Simulation summary

Σ17(410) grain boundary in Cu with S for its roomy atom and its tight atom taken out | PET-MAD (a learned potential) | per-defect segregation energy -0.949 eV | grain boundary expansion 1.02 Å
Σ7(123) grain boundary in Mo with S in hole 1 and S for its roomy atom | r2SCAN | per-defect segregation energy -2.07 eV | E$_{GB}$ -1.54 J/m^2 | grain boundary expansion 1.78 Å | specific GB resistivity γ 1.660 fΩ m²
(10$\bar{1}$1) boundary between ruthenium grains with interstitial oxygen impurities in cavities 2 and 3 | r2SCAN (our DFT code, relaxing) | per-defect segregation energy -1.87 eV | E$_{GB}$ -3.94 J/m^2 | grain boundary expansion 1.41 Å
a Σ27(115) grain boundary in Cu with O in hole 1 and O in hole 2 and O in hole 3 | PET-MAD (a learned potential) | per-defect segregation energy -0.883 eV | E$_{GB}$ -1.78 J/m^2 | grain boundary expansion 1.50 Å
Ru (10$\bar{1}$3) grain boundary (structure 2) with substitutional S at the tight site | PET-MAD (a learned potential) | per-defect segregation energy -1.15 eV | E$_{GB}$ 0.0913 J/m^2 | grain boundary expansion 0.625 Å
Σ13(510) GB in W with B_i (site 1) + B_i (site 3) | LDA (VASP, on a learned potential's structure) | per-defect segregation energy -3.29 eV
Σ3(112) grain boundary in Mo with O at interstitial site 2 and substitutional O at the tight site in a 2-fold supercell | PET-MAD (a learned potential) | per-defect segregation energy -1.94 eV | E$_{GB}$ -1.97 J/m^2 | grain boundary expansion 0.676 Å
Σ5(210) GB in Mo with C substituted at the compressed site | r2SCAN | per-defect segregation energy -2.48 eV | grain boundary expansion 0.494 Å
Σ5(310) grain boundary in Cu with C in hole 3 and its roomy atom taken out and its tight atom taken out | PET-MAD (a learned potential) | per-defect segregation energy -0.912 eV | E$_{GB}$ 0.658 J/m^2 | grain boundary expansion 0.389 Å